Calculated properties

* pristine copper (111) substrate, C atom (bonded to O and Ru, and to Cu of the surface; one of 2 alike) of intact adsorbed tricarbonyl(1,3-cyclohexadiene)ruthenium, adsorption density 1.14 nm⁻²: RPBE ΔSCF on r2SCAN+rVV10 geometries (remark: its lab check passed, but had no case like this; at best metastable, as a reacted form is lower) core-level C 1s binding energy (from the Fermi level, calibrated to one measured line) 285.86 eV
* t-HfO2 (110) slab in vacuum (P42/nmc, 6 cation layers), Miller indices referred to a 3.6 × 3.6 × 5.2 Å cell, under -1.5% biaxial strain, clean surfaces: r2SCAN+rVV10 (remark: not checked against measurements; it may have no barrier to the lower form; only metastable) mean bond length in cation layer 1 (counted from the surface, mean of both faces) 2.059 Å, mean bond length in cation layer 2 (counted from the surface, mean of both faces) 2.131 Å, mean bond length in cation layer 3 (counted from the surface, mean of both faces) 2.140 Å
* trimethyl(pyrrolidino)silane adsorbed on bare monoclinic WO3(001), coverage 0.92 per nm², reacted: its Si on 1 O, rearranged, and in the adsorbate 1 Si-C bond opened and 1 C-N bond formed: r2SCAN+rVV10 (remark: not checked against measurements; electrons probably enter the slab's conduction band, so it's sensitive to the cell and method; other products may be lower) reactive adsorption energy from the gas (negative if exothermic) -2.42 eV
* amorphous 5:1:6 indium-gallium-zinc oxide, O atom (bonded to 1 In and 3 Zn; 2.74 Å from the defect) at interstitial H (charge -1; as a hydroxyl; nearest metals Zn at 2.4 Å, Zn at 2.5 Å, Zn at 2.5 Å, Ga at 2.7 Å and In at 2.8 Å): DFT (r2SCAN) (remark: such values missed their lab check; a learned potential made the glass; it may ionize in a larger cell; metals trap two of the electrons, and in HSE06 such forms are almost never as stable as charge +1; includes a lasting rearrangement of the glass) quadrupole coupling C_Q of ¹⁷O -2.17 MHz, field-gradient asymmetry η 0.77
* amorphous Ga2O3, Ga atom (bonded to 6 O; to 5 O without the defect; 3.41 Å from the defect) at an O vacancy holding one H (charge +1; as H on metal; the missing O was bonded to 3 Ga; nearest metals Ga at 1.7 Å, Ga at 1.8 Å, Ga at 2.4 Å, Ga at 3.0 Å and Ga at 3.1 Å): LAK on r2SCAN geometries (remark: such values missed their lab check; a learned potential made the glass; includes a lasting rearrangement of the glass) quadrupole coupling C_Q of ⁷¹Ga 14.9 MHz
* B in place of one N atom in the top plane of the N-terminated ε-TaN(10-11) surface: RPBE on rescaled rev-vdW-DF2 geometries (remark: the same calculation in rev-vdW-DF2 missed its lab check on pure metals) substitution energy (B taken from gaseous BH3 minus 3/2 H2, N returned to gaseous NH3 minus 3/2 H2) 1.52 eV, segregation energy (from the like site 4.8 Å deep, negative if this site is favored) 0.97 eV
* interlayer of chlorine (7 atoms/nm²) sandwiched between two (0001) surfaces of C40-type VSi2, lower layer first, close-packed rows parallel: PBEsol + Landauer transport (remark: the same calculation in r2SCAN missed its lab check on sharp joins of pure metals; an idealized interface; its magnetic state is unsure) specific resistance of one spin channel alone (spin up) 20.7 fΩ m², specific resistance of one spin channel alone (spin down) 19.1 fΩ m²
* Nb3Al (Pm-3n), Al on Nb's site: DFT (r2SCAN) (remark: the lattice has imaginary phonons in one or more functionals) relaxation volume (216-site supercell) -1.5 Å³, distance from the defect atom to the nearest Nb atom 2.67 Å, Bader charge of the Al defect atom 0.16 e
* amorphous oxide of In and Zn in the atomic ratio 1:2, O atom (bonded to 4 Zn; 3.00 Å from the defect) at an O vacancy holding one H (charge +1; as H on metal; the missing O was bonded to 1 In and 3 Zn; nearest metals Zn at 1.6 Å, Zn at 2.3 Å, In at 2.3 Å, Zn at 2.9 Å and Zn at 3.6 Å): DFT (r2SCAN) (remark: not checked against measurements; a learned potential made the glass; includes a lasting rearrangement of the glass; without the cell's charged background, about 0.2 eV higher per unit of positive charge; with the core hole its sign may differ) initial-state O 1s binding-energy shift (relative to its element's mean in the defect-free film) 0.42 eV, initial-state O 1s binding-energy shift (relative to the same atom without the defect) -0.01 eV
* the reaction NH3* → NH2* + H* on Si-terminated hexagonal MoSi2(10-11): harmonic transition-state theory on RPBE//rev-vdW-DF2 log10 of the forward rate constant in s⁻¹ (200 °C) 4.5, log10 of the forward rate constant in s⁻¹ (300 °C) 5.9, log10 of the forward rate constant in s⁻¹ (400 °C) 6.9, log10 of the backward rate constant in s⁻¹ (300 °C, per site at unit coverages) 0.8, log10 of the reaction probability per collision from the gas (300 °C) -6.6
* gas-phase reaction [Zr(nPr)4]2 → 2 Zr(nPr)4: a collision-limit estimate on ωB97M-V//PBE0-D3(BJ) (remark: not checked against measurements; at the collision or kT/h limit) log10 of an upper bound on the high-pressure rate constant in s⁻¹ (200 °C) 13.0
* SiCl3CH2⁺ (rearranged structure) + SiCl3⁻ ion-pair channel of electron collisions with CH2(SiCl3)2 in the gas phase, parent molecule: bis(trichlorosilyl)methane: CCSD(T)//ωB97X-D3(BJ) (remark: not checked against measurements) thermochemical threshold energy at 0 K 9.72 eV
* interstitial oxygen in amorphous indium zinc oxide (In:Zn = 1:3), at a site where it rests at charge 0 as a peroxide ion, with O bonded to Zn at 2.06 Å, Zn at 2.06 Å, In at 2.40 Å, and O bonded to Zn at 1.96 Å, Zn at 2.16 Å, Zn at 2.24 Å: DFT (r2SCAN) (remark: a learned potential made the glass; not checked against measurements, and a related check on crystals missed; one site in one model; includes a lasting rearrangement of the glass) transition level above valence band (0/-2) 0.48 eV
* diamond cubic Si (Fd-3m), Al on Si's site next to In on Si's site, charge -1, spin 1/2, about C3v symmetry, nucleus: Si with 3 Si at 2.33 to 2.34 Å and 1 In at 2.52 Å, 4.17 Å from the atom with the most spin, mean of 3 alike: hybrid DFT (HSE06) net spin on the atom (in its Voronoi cell) 0.032 electrons, net s spin on the atom (in its PAW sphere) 0.001 electrons, net p spin on the atom (in its PAW sphere) 0.009 electrons, net d spin on the atom (in its PAW sphere) 0.002 electrons
* amorphous Si3N4 with surface densities of 4.3 NH2 and 4.3 NH per nm², reaction N-H* + Ru(EtCp)2 → N-Ru(EtCp)* + EtCpH (Ru(EtCp)2 = bis(ethylcyclopentadienyl)ruthenium) at a full inhibitor layer of 1,2,4-triazole (bound by triazole + NH2* → C2H2N3* + NH3; 3.4 per nm²), 1.16 nm² supercell, gas pressure 10 Pa: transition-state theory on HSE06-D3(BJ)//r2SCAN+rVV10 (remark: not checked against measurements; its edge-sharing tetrahedra may be unusually reactive; one patch of a glass that a learned potential made; the slab has a lower form; with estimated vibrations) Arrhenius activation energy of the reaction from the adsorbed state (250 °C) 3.34 eV, log10 of the rate constant of the reaction from the adsorbed state in s⁻¹ (250 °C) -19.3, log10 of the reverse rate constant in s⁻¹ (250 °C) 2.5, Arrhenius activation energy of desorption of the gaseous product (250 °C) 0.67 eV, log10 of the rate constant of desorption of the gaseous product in s⁻¹ (250 °C) 12.0, log10 of the reaction probability per collision (250 °C) -29.5
* InGaZnO4 in the amorphous state, Zn atom (neighbours O at 1.98, 2.03, 2.07, 2.13 and 2.25 Å; nearest metal Ga at 3.02 Å; 2.31 Å from the defect) at interstitial H (charge 0; as H on metal; nearest metals Zn at 1.8 Å, Zn at 2.3 Å, In at 3.2 Å, Ga at 3.2 Å and In at 3.3 Å): HSE06 on r2SCAN geometries (remark: a learned potential made the glass; the structure isn't a minimum in HSE06; this form is never the stable one in HSE06) net s spin on the atom (in its PAW sphere) -0.003 electrons, net p spin on the atom (in its PAW sphere) 0.000 electrons, net d spin on the atom (in its PAW sphere) 0.009 electrons
* gas-phase ion-pair formation e⁻ + CoCp(N2) → CoCp⁻ + N2⁺ + e⁻: PBE0-D3(BJ)//ωB97X-D3(BJ) (remark: not checked against measurements; a structure keeps a stray imaginary mode) thermochemical threshold energy at 0 K 16.08 eV
* NaCl-type lanthanum bismuthide: RPBE (remark: without dispersion, so weakly bound layers or chains may lie too far apart) lattice constant a 6.727 Å [measured: a = 6.565 Å (NaCl type)]
* pristine ruthenium (0001) substrate, Cl atom (in ClSi; bonded to Si) of reacted SiCl2 (split into ClSi (on Ru) and Cl (on Ru)), adsorption density 0.99 nm⁻²: PBEsol ΔSCF on r2SCAN+rVV10 geometries (remark: not checked against measurements; other products may be lower) core-level Cl 2p3/2 binding-energy shift (relative to Cl bonded to Si in gaseous SiCl2, after adding the adsorbate-free surface's work function) -2.11 eV
* α-cristobalite SiO2(101) with 4.9 Q³ silanols/nm², Mo atom (in CH3Cl3MoO; bonded to O and 3 Cl, and to 2 O of the surface) of the adsorbed product of the step O-MoCl4* + MeOH → O-MoCl3(OMe)* + HCl (earlier: MoCl5 binds at O-H and loses Cl as HCl), adsorption density 0.61 nm⁻²: r2SCAN+rVV10 (remark: the product may have lower forms) bond length Mo-O 1.81 Å, shortest bond length Mo-Cl 2.26 Å, longest bond length Mo-Cl 2.43 Å, shortest bond length Mo-O (to the surface) 1.87 Å, longest bond length Mo-O (to the surface) 2.35 Å, height above the adsorbate-free surface's top heavy atom 1.3 Å
* H at the Σ9 (221)[1-10] symmetric tilt grain boundary in bcc Mo, interstitial, 3.36 solute atoms/nm²: PBEsol + Landauer transport (remark: the same calculation in r2SCAN missed its lab check on pure metals' clean boundaries; may not be converged) specific resistance added to the clean boundary's 0.044 fΩ m², specific resistance 0.890 fΩ m², mean electron reflection probability 52.4 %, Landauer conductance per area 0.5888 ×10¹⁵ S/m²
* amorphous oxide of Ga and Zn in the atomic ratio 1:5, O atom (bonded to 4 Zn at 1.93 to 1.96 Å), undefected host, quenched structure no. 2: DFT (r2SCAN) (remark: such values missed their lab check; a learned potential made the glass) quadrupole coupling C_Q of ¹⁷O -1.32 MHz, field-gradient asymmetry η 0.71
* 4H-SiC (P63mc), As on C's site, 4H polytype, hexagonal (h) C site, charge +1, no free-carrier scattering, 1e20 defects/cm³: HSE06 (partly with r2SCAN force constants) + T-matrix and Boltzmann transport (remark: the same calculation in r2SCAN missed its lab check on dopants that give free carriers; the defect's scattering is probably a little low) lattice thermal conductivity at 300 K (perpendicular to c) 202 W/(m K), lattice thermal conductivity at 300 K (along c) 179 W/(m K)
* surface reaction WF(ads) + H(ads) → W(ads) + HF(ads) on W(110): r2SCAN+rVV10//rev-vdW-DF2 (remark: this method puts whole depositions too far uphill) reaction energy (each species adsorbed separately) 2.46 eV
* wurtzite AlN (0001) slab model (space group P63mc, 6 cation layers, no substrate), OH⁻/H⁺ adsorbed on the positive/negative polar surface, 4 of each per 2×2 supercell of area 33 Å²: LDA on r2SCAN+rVV10 geometries (remark: not checked against measurements; unsure, as the film's gap is nearly or fully closed in r2SCAN+rVV10; includes the effect of the field from its faces' net charge) excess energy per surface area (mean of both faces, relative to the crystal and free H2O at 0 K) -0.478 J/m², energy relative to the bulk wurtzite (P63mc) phase and free H2O at 0 K -82.9 meV per cation, energy change from the bare film (per pair of charges put on the faces, taking up H2O, negative if favorable) -4.356 eV
* a-TiO2 (4.1 OH/nm²), reaction Ru(tmm)(CO)3 → Ru(tmm)(CO)2* + CO (Ru(tmm)(CO)3 = tricarbonyl(trimethylenemethane)ruthenium), A = 1.46 nm² per cell: rev-vdW-DF2//r2SCAN+rVV10 (remark: not checked against measurements; one patch of a glass that a learned potential made) reaction energy (from the separated reactants to the adsorbed products) 0.68 eV, reaction energy (from the separated reactants to the separated products) 0.94 eV, reaction energy (from the separated reactants to the separated products, with the surface annealed) 0.85 eV, desorption energy of the gaseous product 0.27 eV
* Al(CH3)3* on Al/Ni-terminated NiAl(110) with Ni* preadsorbed at 22.4 nm⁻², in-plane cell area 0.94 nm²: r2SCAN+rVV10//rev-vdW-DF2 (remark: the same calculation in rev-vdW-DF2 missed its lab check on clean surfaces; the surface itself rearranges; may include the slab's own magnetism; the program warned about an electronic state; the layer rearranges into a higher form than its reference, and a lower one may exist; an adsorbed state may be short-lived) adsorption energy (negative if bound) -2.59 eV, change in adsorption energy from the clean surface (positive if weaker) -1.51 eV
* amorphous In-Ga oxide (In:Ga = 1:5), O atom (bonded to 2 In and 1 Ga; 3.56 Å from the defect) at an O vacancy (charge +2; the missing O was bonded to 2 In and 2 Ga; nearest metals Ga at 2.0 Å, In at 2.4 Å, In at 3.0 Å, Ga at 3.1 Å and In at 3.3 Å): HSE06 on r2SCAN geometries (remark: such values missed their lab check; a learned potential made the glass; includes a lasting rearrangement of the glass) quadrupole coupling C_Q of ¹⁷O 6.22 MHz
* amorphous 2:2:1 indium-gallium-zinc oxide, O atom (bonded to 1 In and 2 Ga; 3.39 Å from the defect) at interstitial H (charge +1; as a hydroxyl; nearest metals Ga at 2.4 Å, Zn at 2.5 Å, Ga at 2.5 Å, Ga at 2.8 Å and In at 2.9 Å): DFT (r2SCAN) (remark: such values missed their lab check; a learned potential made the glass; includes a lasting rearrangement of the glass) quadrupole coupling C_Q of ¹⁷O 5.27 MHz, field-gradient asymmetry η 0.16
* Ni_S defect in a free-standing 2H-WS2 monolayer: hybrid DFT (HSE06) (remark: such values missed their lab check) transition level above valence band (+1/0) 0.39 eV, transition level below conduction band (+1/0) 1.97 eV, transition level relative to the vacuum level (+1/0) -5.72 eV, transition level above valence band (0/-1) 2.08 eV, transition level below conduction band (0/-1) 0.28 eV, transition level relative to the vacuum level (0/-1) -4.04 eV
* MnP-type cobalt monophosphide: RPBE//rev-vdW-DF2 (remark: not checked against measurements) harmonic free energy of formation at 200 °C (from solid Co and black phosphorus) -0.528 eV/atom, harmonic free energy of formation at 300 °C (from solid Co and black phosphorus) -0.525 eV/atom, harmonic free energy of formation at 400 °C (from solid Co and black phosphorus) -0.521 eV/atom
* tetragonal TaTiN2 (I41/amd), interstitial aluminum diffusion, atomically ordered alloy: PBEsol on r2SCAN geometries (remark: not checked against measurements) migration barrier (along [100]) 0.88 eV, migration barrier (in all three dimensions) 0.90 eV, solution energy at the highest saddle (against bulk Al) 9.17 eV